Calculated properties

compound & system & method & remark & BDE at 0 K [eV] \\
\hline
gas-phase dissociation Mg(EtCp)F → Mg(EtCp) + F & - & PBE0-D3(BJ)//ωB97X-D3(BJ) & not checked against measurements & 5.87 \\
gas-phase dissociation La(OH)(OiPr)2 → La(OiPr)2 + OH & - & PBE0-D3(BJ)//ωB97X-D3(BJ) & not checked against measurements & 4.92 \\
gas-phase dissociation Co(MeCp)H → Co(MeCp) + H & - & CCSD(T)//ωB97X-D3(BJ) & not checked against measurements & 2.99 \\
gas-phase dissociation ScH(OiPr)2 → ScH(OiPr) + OiPr & - & PBE0-D3(BJ)//ωB97X-D3(BJ) & not checked against measurements & 4.93 \\
gas-phase dissociation Cr(CO)5(NCMe) → Cr(CO)4(NCMe) + CO & NCMe: acetonitrile & ωB97M-V//ωB97X-D3(BJ) & not checked against measurements & 1.45 \\
gas-phase dissociation MoCl5(OSiMe3) → MoCl4(OSiMe3) + Cl & - & B2GP-PLYP-D3(BJ)//ωB97X-D3(BJ) & not checked against measurements & 1.63 \\
gas-phase dissociation SbCl2(NEt2) → SbCl2 + NEt2 & - & B2GP-PLYP-D3(BJ)//ωB97X-D3(BJ) & not checked against measurements & 2.45 \\
the gas-phase dissociation SbH2(NiPr2) → SbH2 + NiPr2 & - & B2GP-PLYP-D3(BJ)//ωB97X-D3(BJ) & not checked against measurements & 2.00 \\
gas-phase dissociation BBr3(NHMe2) → BBr2(NHMe2) + Br & - & B2GP-PLYP-D3(BJ)//ωB97X-D3(BJ) & not checked against measurements & 4.10 \\
removal of CO from gaseous Fe(CO)4(N2) to leave Fe(CO)3(N2) & - & PBE0-D3(BJ)//ωB97X-D3(BJ) & not checked against measurements; the double hybrid and the other functionals disagree & 1.24 \\
gas-phase dissociation Hf(OMe)4(OMe2) → Hf(OMe)3(OMe2) + OCH3 & - & B2GP-PLYP-D3(BJ)//ωB97X-D3(BJ) & not checked against measurements & 5.22 \\
the gas-phase dissociation WO2Et2 → WO2Et + C2H5 & - & CCSD(T)//ωB97X-D3(BJ) & not checked against measurements & 3.21 \\